Calculated properties

Q: What does DFT-r2SCAN give for orthorhombic La2TiO5 (face: (2 1 0), rich: O)?
A: The surface energy of the lowest termination of (210) at the O-rich limit is 0.66 J/m².